{"compound": "monoclinic Ag2CO3", "method": "sX-LDA", "theoretical band gap E_g [eV]": 1.86, "experimental value": "band gap = 2.5 eV (monoclinic)"}